First-principles data

* gas-phase abstraction channel Co(tmeda)Cl$_2$ + NH$_2$ → Co(CH$_3$N(CH$_3$)CH$_2$CHN(CH$_3$)CH$_3$)Cl$_2$ + NH$_3$, tmeda: tetramethylethylenediamine: ωB97X-D3(BJ) (remark: spin-contaminated) Co Hirshfeld charge (first product) 0.24 e